Calculated properties

DD-RSH-CAM gives Gd incorporated on the Sr sublattice (Gd$_{Sr}$) in Aurivillius-phase SrBi$_{2}$Ta$_{2}$O$_{9}$ [Cmc2$_{1}$] a distance from the Gd atom to its nearest neighbour, O (charge +1) of 2.39 Å and a displacement of the Gd atom from the lattice site (charge +1) of 0.14 Å.
HSE06 predicts that Gd incorporated on the Si sublattice (Gd$_{Si}$) in HfSiO$_{4}$ [I4$_{1}$/amd] has a distance from the Gd atom to its nearest neighbour, O (charge 0) of 2.04 Å, a displacement of the Gd atom from the lattice site (charge 0) of 0.61 Å, a distance from the Gd atom to its nearest neighbour, O (charge -1) of 2.05 Å and a displacement of the Gd atom from the lattice site (charge -1) of 0.53 Å.
HSE06 gives Gd incorporated on the Sc sublattice (Gd$_{Sc}$) in C-type Sc$_{2}$O$_{3}$ (on the 24d site with 6 O neighbours at a mean 2.12 Å) (remark: this charge state isn't settled) a distance from the Gd atom to its nearest neighbour, O (charge +2) of 2.14 Å and a displacement of the Gd atom from the lattice site (charge +2) of 0.05 Å.